HfFeAl5 [P4/mmm, #123], Zn incorporated on the Fe sublattice (ZnFe), on 1 of 4 sublattice sites by rev-vdW-DF2 => DOS near EF (about ±0.4 eV) 0.386 states/eV per atom